Simulation summary

Cs2IrF6 (caesium hexafluoroiridate(IV)) [Fm-3m], neutral F_i defect, 36-atom host supercell, chemical potentials taken from the elemental phases by SevenNet-l3i5 (machine-learned potential) → defect formation energy -0.17 eV
ordered Hg0.2Zn0.8S [I-4], neutral Hg_S defect (next to 4 Zn), 30-atom host supercell, chemical potentials taken from the elemental phases by HSE (remark: doubtful: it includes the strain energy of another functional's geometry) → defect formation energy 5.45 eV
CaGa2Al [Pnma], neutral Ga_i defect, 32-atom host supercell, chemical potentials taken from the elemental phases by PET-OMAD-S (machine-learned potential) → defect formation energy 0.54 eV
ordered Mg0.875Zn0.125O [P4/mmm], neutral V_O defect (site 3 of 4), 32-atom host supercell, chemical potentials taken from the elemental phases by HSE (remark: doubtful: it includes the strain energy of another functional's geometry) → defect formation energy 5.88 eV
Mo2CuAl9 [P312], neutral Cu-on-Mo antisite (next to 9 Al and 3 Cu), 36-atom cell, from the pure elements by r2SCAN+rVV10 → defect formation energy 0.07 eV
Ag9Zn2Ga [P4/mmm], neutral V_Zn defect, 24-atom host supercell, chemical potentials taken from the elemental phases by r²SCAN → defect formation energy 0.64 eV
Ag2SnSbTe4 [P2/m], neutral Ag-on-Sb antisite, 32-atom cell, from the pure elements by r²SCAN → defect formation energy 0.33 eV
La3Cu4Zn7 [C2/m], neutral Cu vacancy (9-fold site), 28-atom cell, from the pure elements by WC (remark: doubtful: it includes the strain energy of another functional's geometry) → defect formation energy 0.95 eV
Zn3SSe2 [P3m1], neutral Zn vacancy (site 4 of 6), 36-atom cell, from the pure elements by r²SCAN → defect formation energy 4.28 eV
Cu9Zn2Ge [P4/mmm], neutral V_Ge defect, 48-atom host supercell, chemical potentials taken from the elemental phases by r2SCAN+SOC (remark: doubtful: it includes the strain energy of another functional's geometry) → defect formation energy 0.92 eV
RbGaBiH [P3m1], neutral Ga vacancy, 36-atom cell, from the pure elements by MACE-MPA-0 (machine-learned potential) → defect formation energy 1.19 eV
ordered Hf0.8Zr0.2Se2 [C2/m], neutral V_Se defect (site 1 of 3), 45-atom host supercell, chemical potentials taken from the elemental phases by MS1 (remark: doubtful: it includes the strain energy of another functional's geometry) → defect formation energy 2.88 eV
Sr2Pt4Zn3In [P-4m2], neutral Sr_Pt defect (site 1 of 3), 30-atom host supercell, chemical potentials taken from the elemental phases by MACE-MPA-0 (machine-learned potential) → defect formation energy 1.77 eV
Sr2InSn [Fm-3m], neutral V_Sn defect, 32-atom host supercell, chemical potentials taken from the elemental phases by PET-OMat-S (machine-learned potential) → defect formation energy 1.37 eV
Ca3Pt7Zn2 [C2/m], neutral V_Zn defect, 36-atom host supercell, chemical potentials taken from the elemental phases by HSE (remark: doubtful: it includes the strain energy of another functional's geometry) → defect formation energy 1.69 eV
SiP (silicon monophosphide), neutral P_Si defect in a sheet, 64-atom host supercell, P-rich regime by DFT-LDA (remark: doubtful: it includes the strain energy of another functional's geometry) → defect formation energy 1.11 eV
MgRuNiGa [F-43m], neutral Ni_Ru defect, 32-atom host supercell, chemical potentials taken from the elemental phases by mBEEF (remark: doubtful: it includes the strain energy of another functional's geometry) → defect formation energy -0.48 eV
BaCaMnTe3 [Cmcm], neutral Mn_Te defect (6-fold site), 36-atom host supercell, chemical potentials taken from the elemental phases by GGA-PBEsol (remark: not the ground state) → defect formation energy 5.76 eV
CsZnAs [P-6m2], neutral As_i defect, 36-atom host supercell, chemical potentials taken from the elemental phases by MACE-MPA-0 (machine-learned potential) → defect formation energy 0.90 eV
scheelite-type yttrium vanadate, neutral Vac_O defect, 24-atom host supercell, chemical potentials taken from the elemental phases by GGA-PBEsol → defect formation energy 5.39 eV
ordered TiPdAuIn0.5Al0.5 [P-4m2], neutral In_Al defect, 32-atom host supercell, chemical potentials taken from the elemental phases by r2SCAN+SOC → defect formation energy 0.60 eV
MoNi2Si2 [P4/mbm], neutral Ni_Mo defect, 30-atom host supercell, chemical potentials taken from the elemental phases by MACE-MPA-0 (machine-learned potential) → defect formation energy 0.09 eV
Co2Mn3O8 [C2/m], neutral Mn_Co defect, 26-atom host supercell, chemical potentials taken from the elemental phases by GGA-PBEsol → defect formation energy -1.58 eV
AgNiSO4F [P-1], neutral V_F defect, 32-atom host supercell, chemical potentials taken from the elemental phases by r2SCAN+rVV10 → defect formation energy 5.03 eV